First-principles data

Formula & Symmetry & Method & Result \\
\hline
Ca2RuPdN & P4/mmm & r2SCAN & unscreened plasma energy of free electrons 5.48 eV; least unscreened plasma energy over polarisations 4.78 eV; lowest plasmon 7.90 eV; plasmonic quality −ε1/ε2 at 633 nm 1.2; sunlight absorbed by an opaque piece 32 %; daylight through a 10 nm film 48 % \\
ScCoIr & Imma & r2SCAN & magnetisation 0.44 T; spin polarisation at Fermi level -32 % \\